First-principles data

We ran HSE06 on a vanadium-for-Si substitution paired with a H interstitial defect in 4H-carborundum (4H polytype, charge -1, spin 1/2, on the hexagonal site of Si, about Cs symmetry, nucleus: C with 3 Si at 1.85 Å and 1 V at 2.07 Å, 2.07 Å from the atom with the most spin) (remark: a mean over unlike nuclei or directions) and found that its isotropic ¹³C hyperfine coupling a is -12.9 MHz, its axial ¹³C hyperfine coupling b (A∥ = a + 2b) is -1.35 MHz, its net spin on the atom (in its Voronoi cell) is 0.005 electrons, its net s spin on the atom (in its PAW sphere) is -0.002 electrons and its net p spin on the atom (in its PAW sphere) is -0.007 electrons.
We ran PBEsol on HSE06 geometries on a substitutional Al dopant paired with a substitutional S dopant (Al_C–S_C) in carbon (C) (Fd-3m) (charge 0, spin 1/2, about Cs symmetry, nucleus: C with 4 C at 1.52 to 1.57 Å, 2.48 Å from the atom with the most spin, mean of 2 alike) and found that its isotropic ¹³C hyperfine coupling a is 36.3 MHz, its axial ¹³C hyperfine coupling b (A∥ = a + 2b) is 0.81 MHz and its net spin on the atom (in its Voronoi cell) is 0.014 electrons.